GaAlO3 in R3m, +0.5% biaxial strain in the (0001) plane by PBEsol on HSE06 bands with spin–orbit coupling -> electron mobility averaged over all directions at 300 K 93.01 cm²/(V s), average in-plane electron mobility at 300 K (strain plane) 106.5 cm²/(V s), μ_e,⊥(300 K) along the strain-plane normal 66.05 cm²/(V s)